Task: estimate the HSE06 result for a Si dangling bond (back-bonded to two Ge and one Si) near the HfO2/SiO2/Si0.75Ge0.25(001) interface with Si0.75Ge0.25 strained to Si (Si0.75Ge0.25 side of interface 4, the lower (001) face of Si0.75Ge0.25 against SiO2, 0.6 Å in) (remark: one site in one model; this method failed its lab check on Si and SiC).
Answer: 0/-1 CTL relative to the Si0.75Ge0.25 VBM 0.49 eV

Task: estimate the BEEF-vdW on rescaled rev-vdW-DF2 geometries result for Rh(110) with one Rh atom 1.2 Å below the surface replaced by Br (relaxed Br position: off-site) (remark: the same calculation in rev-vdW-DF2 missed its lab check on pure metals).
Answer: Br-for-Rh substitutional energy with μ(Br) = E(HBr, gas) − ½E(H2, gas) and μ(Rh) = E(solid Rh) per atom -0.48 eV and E_seg (vs. equivalent site 5.2 Å deep, negative when this site is preferred) -3.56 eV

Q: What does PBE0-D3(BJ)/SMD//B3LYP-D4 give for acidic Si-O hydrolysis of Si(OH)3-OGa(OH)2(H2O) (Ga silicate cluster) with H3O⁺(aq) (3 additional explicit water molecules, 1 M etchant, associative mechanism) (remark: this method missed its lab check; the metal has fewer neighbors than in many solids, so may react far more easily than its film; the metal may hold too few waters; forms with a further bridge, which can be much lower, were left out)?
A: The ΔG‡ at 25 °C (maximum rise in G from the reactants or any prior minimum) is 62.0 kJ mol⁻¹ and the log10 of the reaction rate per bond in 1/s from the Eyring equation at 25 °C with 1 M etchant is 1.9.

Q: What does HSE06 give for Ni on In's site in bixbyite In2O3 [Ia-3] (charge -1, spin 1, on the In site with 6 O at a mean 2.18 Å, about S6 symmetry, nucleus: In with 6 O at 2.17 to 2.19 Å, 5.08 Å from the atom with the most spin, mean of 6 alike) (remark: the isotropic part lacks core polarization)?
A: The A(¹¹⁵In) principal value (smallest in magnitude) is -0.36 MHz, the intermediate-magnitude principal value of the ¹¹⁵In hyperfine tensor is -0.65 MHz and the largest-magnitude principal component of the indium-115 hyperfine interaction is -0.72 MHz.

Q: What does PBE0-D3(BJ)//ωB97X-D3(BJ) give for the gas-phase electron-impact dissociative ionization Ir(CO)3 + e⁻ → CO⁺ + Ir(CO)2 + 2e⁻ (remark: not checked against measurements)?
A: The thermochemical threshold at 0 K is 15.61 eV.

Q: What does RPBE//rev-vdW-DF2 give for CH3CCH2(ads) → CH2CCH2(ads) + H(ads) on the Cu(111) surface?
A: The transition-state energy relative to the adsorbed reactant is 1.15 eV.

Task: estimate the PBE0-D3(BJ)//ωB97X-D3(BJ) result for the gas-phase dissociative electron attachment e⁻ + ZnCl(OEt) → ZnCl + OEt⁻ (remark: not checked against measurements).
Answer: thermochemical threshold at 0 K 1.82 eV

Q: What does r²SCAN+rVV10 give for the reaction Si-H + H2 → Si-H + H2 of one molecule with one Si-H bond in amorphous SiN:H containing 20 at.% hydrogen (modeled as Si44N62H26) (at one 1.45 Å bond picked as typical, with the attacked Si bonded to 1 H and 3 N, and the leaving H to 1 Si, with the molecule beside it, before it reacts) (remark: the glass is a bond-switching model)?
A: The net Bader charge of the silicon atom under attack is 2.98 e, the atoms-in-molecules (AIM) net charge of the leaving hydrogen is -0.67 e, the q_Bader(attacking H of the molecule) is 0.00 e and the transferred-H Bader charge is -0.03 e.

Task: estimate the ωB97M-V//ωB97X-D3(BJ) result for Cl⁻ formation from gas-phase SiFClI2⁻ by neutral loss of SiFI2 (remark: not checked against measurements).
Answer: reaction energy for dissociation at 0 K 2.46 eV

Task: estimate the PBEsol result for TiO2 (anatase, 16 f.u.) with Y on 1 of the Ti sites and Cl on 1 of the O sites (lowest-energy configuration found, zero stress, space group Pm, axes of the ideal anatase cell with a ≤ b) (remark: the same calculation in PBEsol on the r2SCAN+rVV10 structure missed its lab check).
Answer: electronic contribution to the permittivity along a 6.43, high-frequency dielectric constant along b 6.41 and optical dielectric constant along the c axis 6.05

Q: What does scalar-relativistic MP2 give for an isolated system of one neutral silicon atom and one neutral thallium atom (state: lowest found, energy reference: free atoms) (remark: not checked against measurements; lacks spin-orbit coupling, which matters here)?
A: The interaction energy ΔE_int at 1 Å is 136.9 eV, the interaction energy ΔE_int at 1.1 Å is 87.22 eV, the interaction energy ΔE_int at 1.2 Å is 56.44 eV, the interaction energy ΔE_int at 1.3 Å is 36.86 eV, the interaction energy ΔE_int at 1.4 Å is 24.07 eV and the interaction energy ΔE_int at 1.5 Å is 15.54 eV.

Q: What does r²SCAN+rVV10//rev-vdW-DF2 give for *Al(CH3)2F → *Al(CH3)2 + *F on Al3Ta(110) (Al-terminated) (remark: this method puts whole depositions too far uphill)?
A: The ΔE_r (each adsorbed species calculated separately) is 0.80 eV.

Task: estimate the r²SCAN+rVV10//rev-vdW-DF2 result for conversion of the ring species cyclo[C(CH2CH3)CH2CH2CH2CH]* to cyclo[C(CH2CH3)CH2CH2CHCH]* with release of H* onto Ni/Si-terminated NiSi(111) (remark: the same calculation in rev-vdW-DF2 missed its lab check).
Answer: transition-state energy relative to the adsorbed reactant 1.28 eV and apparent activation energy relative to the gas-phase reactant -0.56 eV

Task: estimate the HSE06 result for substitutional Pd on the Pt site in freestanding 1T-PtS2 monolayer (remark: such sites, shapes and spins missed their lab check).
Answer: total spin magnetization for charge state 0 0.0 Bohr magnetons, d(Pd–S) to the nearest neighbour at q = 0 2.37 Å, Pd Bader charge, charge state 0 0.57 e, total spin magnetization for charge state -1 1 Bohr magnetons, d(Pd–S) to the nearest neighbour at q = -1 2.37 Å and Pd Bader charge, charge state -1 0.55 e

Q: What does ωB97X-D3(BJ) give for the gas-phase reaction MoOF4 + Si(NH2)3 → MoOF3 + SiF(NH2)3 (second reactant: a molecular model of a K centre, which is a threefold Si with an unpaired electron; surface modeled: silicon nitride)?
A: The length of the reacting Mo–F bond in the first reactant is 1.84 Å, the Mayer bond index for the Mo-F bond that reacts in the first reactant is 0.90 and the atomic charge of Mo in the first reactant from Hirshfeld population analysis is 1.13 e.

Task: estimate the rev-vdW-DF2 result for AlCl3 on an otherwise clean Mo(110) surface (associative (non-dissociative) adsorption at 0.89 nm⁻²) (remark: at best metastable, as a reacted form is lower in r2SCAN+rVV10).
Answer: shortest bond from adsorbate Al to surface Mo 2.60 Å